DFT results

According to PET-OMAD-S+D3(BJ) (machine-learned potential), monoclinic Pt₂SnS₆ (C2/m, No. 12) (remark: doubtful: it relaxed to a cell whose proportions differ from the given one's by over 8%) has a softest optical mode frequency at q = 0 (negative if unstable) of 59.08 cm-1.
At the GGA-PBEsol level, K5Sr2Bi3 (I4/mmm) shows a softest optical mode frequency at q = 0 (negative if unstable) of 27.45 cm-1.
At the SevenNet-0 (machine-learned potential) level, monoclinic AuCoSb₄ (P2/m, No. 10) shows a softest optical mode frequency at q = 0 (negative if unstable) of 34.01 cm-1.
At the PET-OMat-S+D3(BJ) (machine-learned potential) level, Sb4Se3Te3 (Pm) shows a softest optical mode frequency at q = 0 (negative if unstable) of 13.98 cm-1.
According to GGA-PBE, Ni2GaAs (Pmc21) has a softest optical mode frequency at q = 0 (negative if unstable) of 88.05 cm-1.
According to GGA-PBEsol, orthorhombic Ir₃RuO₈ (Cmmm, No. 65) has a softest optical mode frequency at q = 0 (negative if unstable) of 173.6 cm-1.
According to GGA-PBEsol, rhombohedral Zn₅Se₂Te₃ (R3m, No. 160) has a softest optical mode frequency at q = 0 (negative if unstable) of 28.83 cm-1.
At the GGA-PBEsol level, rhombohedral Sn₂GeSi (R3m, No. 160) shows a softest optical mode frequency at q = 0 (negative if unstable) of 44.98 cm-1.
According to GGA-PBE, tetragonal CoMnTi₂ (P4/mmm, No. 123) has a softest optical mode frequency at q = 0 (negative if unstable) of 144.6 cm-1.
At the MACE-MPA-0 (machine-learned potential) level, trigonal Zn₂CdMgO₄ (P3m1, No. 156) shows a softest optical mode frequency at q = 0 (negative if unstable) of 51.78 cm-1.
At the PET-OMat-S (machine-learned potential) level, Fe2GaN (P21) shows a softest optical mode frequency at q = 0 (negative if unstable) of 79.65 cm-1.
At the SevenNet-l3i5 (machine-learned potential) level, orthorhombic TiSiO₄ (titanium orthosilicate) (Pmc2₁, No. 26) shows a softest optical mode frequency at q = 0 (negative if unstable) of 35.16 cm-1.
At the PET-OMAD-S (machine-learned potential) level, rhombohedral Zn₂CdMgS₄ (R3m, No. 160) shows a softest optical mode frequency at q = 0 (negative if unstable) of 42.16 cm-1.
According to GGA-PBEsol, orthorhombic PbCrO₄ (lead chromate) (Cmmm, No. 65) has a softest optical mode frequency at q = 0 (negative if unstable) of 79.04 cm-1.
At the PBE+D3(BJ) level, Hf2ZrS6 (C2/m) shows a softest optical mode frequency at q = 0 (negative if unstable) of 54.94 cm-1.
At the GGA-PBE level, CoAl6 (Immm) shows a softest optical mode frequency at q = 0 (negative if unstable) of 93.06 cm-1.